Task: estimate the DFT (r2SCAN) result for an O atom (neighbours Ga at 1.87 Å (which has 4 O), In at 2.06 Å (3 O), In at 2.18 Å (5 O); 3.45 Å from the defect) at an O vacancy holding one H (charge 0; as H on metal; the missing O was bonded to 2 In and 1 Zn; nearest metals In at 1.6 Å, Zn at 2.4 Å, In at 2.4 Å, Ga at 3.0 Å and In at 3.7 Å) in amorphous InGaZnO4 with a low mass density of 4.75 g cm⁻³ (remark: not checked against measurements; a learned potential made the glass; it may ionize in a larger cell; this form is never the stable one in HSE06).
Answer: ¹⁷O isotropic hfcc -49.9 MHz, ¹⁷O hyperfine principal value (smallest in magnitude) -41.2 MHz, oxygen-17 principal hyperfine parameter A of intermediate magnitude -41.4 MHz and ¹⁷O hyperfine coupling Azz (largest-magnitude principal value) -67.2 MHz

Task: estimate the DFT (r2SCAN) result for an O atom (neighbours Zn at 2.00 Å (which has 4 O), In at 2.11 Å (5 O), In at 2.17 Å (5 O), In at 2.26 Å (4 O); 2.55 Å from the defect) at an O vacancy with one H 2.4 Å away (charge 0; as H on metal; the missing O was bonded to 2 In and 2 Zn; the metals nearest to the vacant site are In at 1.8 Å, In at 2.0 Å, In at 2.5 Å, Zn at 2.5 Å and Zn at 2.8 Å) in amorphous In-Ga-Zn oxide (In:Ga:Zn = 5:1:6) (remark: not checked against measurements; a learned potential made the glass; it may ionize in a larger cell; this form is never the stable one in HSE06).
Answer: ¹⁷O isotropic hfcc -39.1 MHz, ¹⁷O hyperfine principal value (smallest in magnitude) -30.4 MHz, oxygen-17 principal hyperfine parameter A of intermediate magnitude -30.8 MHz and ¹⁷O hyperfine coupling Azz (largest-magnitude principal value) -56.1 MHz

Task: estimate the HSE06 on r²SCAN geometries result for an O atom (neighbours Zn at 1.91 Å (which has 4 O), Zn at 1.93 Å (3 O), Zn at 2.16 Å (4 O), In at 2.22 Å (6 O); 2.67 Å from the defect) at an O vacancy with one H 2.3 Å away (charge 0; as H on metal; the missing O was bonded to 1 In and 3 Zn; the metals nearest to the vacant site are Zn at 1.7 Å, Zn at 1.8 Å, Zn at 1.8 Å, In at 2.3 Å and Ga at 3.6 Å) in amorphous multicomponent oxide with In, Ga and Zn cations in a mole ratio of 1:1:4 (remark: not checked against measurements; a learned potential made the glass; it may ionize in a larger cell; this form is never the stable one in HSE06).
Answer: ¹⁷O isotropic hfcc -9.6 MHz, ¹⁷O hyperfine principal value (smallest in magnitude) -1.0 MHz, oxygen-17 principal hyperfine parameter A of intermediate magnitude -1.3 MHz and ¹⁷O hyperfine coupling Azz (largest-magnitude principal value) -26.4 MHz

Task: estimate the LAK on r²SCAN geometries result for an O atom (neighbours Ga at 1.99 Å (which has 6 O), Ga at 2.01 Å (4 O), Zn at 2.08 Å (4 O), Ga at 2.17 Å (5 O); 2.62 Å from the defect) at an O vacancy (charge +1; the missing O was bonded to 2 Ga and 1 Zn; nearest metals Ga at 1.7 Å, Ga at 1.8 Å, Zn at 2.1 Å, Zn at 3.1 Å and Ga at 3.3 Å) in amorphous Ga-Zn-O with Ga:Zn = 2:1 (remark: not checked against measurements; a learned potential made the glass; this form is never the stable one in HSE06).
Answer: ¹⁷O isotropic hfcc -89.0 MHz, ¹⁷O hyperfine principal value (smallest in magnitude) -71.0 MHz, oxygen-17 principal hyperfine parameter A of intermediate magnitude -71.0 MHz and ¹⁷O hyperfine coupling Azz (largest-magnitude principal value) -124 MHz

Task: estimate the LAK on r²SCAN geometries result for an O atom (neighbours In at 2.11 Å (which has 5 O), In at 2.15 Å (5 O), In at 2.19 Å (6 O); 2.65 Å from the defect) at an O vacancy with one H 2.0 Å away (charge 0; as H on metal; the missing O was bonded to 3 In and 1 Zn; the metals nearest to the vacant site are In at 1.9 Å, Ga at 1.9 Å, In at 2.5 Å, In at 3.0 Å and Zn at 3.0 Å) in amorphous multicomponent oxide with In, Ga and Zn cations in a mole ratio of 4:1:1 (remark: not checked against measurements; a learned potential made the glass; the structure isn't a minimum in HSE06; it may ionize in a larger cell; this form is never the stable one in HSE06).
Answer: ¹⁷O isotropic hfcc -37.2 MHz, ¹⁷O hyperfine principal value (smallest in magnitude) -24.1 MHz, oxygen-17 principal hyperfine parameter A of intermediate magnitude -24.3 MHz and ¹⁷O hyperfine coupling Azz (largest-magnitude principal value) -63.1 MHz

Q: What does DFT (r2SCAN) give for an O atom (neighbours Ga at 1.85 Å (which has 4 O), Ga at 1.89 Å (4 O), Ga at 1.99 Å (4 O); 2.43 Å from the defect) at an O vacancy holding one H (charge 0; as H on metal; the missing O was bonded to 3 Ga; nearest metals Ga at 1.6 Å, Ga at 1.9 Å, Ga at 2.3 Å, In at 3.3 Å and In at 3.7 Å) in amorphous In-Ga-O with In:Ga = 1:2 (remark: not checked against measurements; a learned potential made the glass; it may ionize in a larger cell; this form is never the stable one in HSE06)?
A: The ¹⁷O isotropic hfcc is -90.0 MHz, the ¹⁷O hyperfine principal value (smallest in magnitude) is -83.0 MHz, the oxygen-17 principal hyperfine parameter A of intermediate magnitude is -84.0 MHz and the ¹⁷O hyperfine coupling Azz (largest-magnitude principal value) is -105 MHz.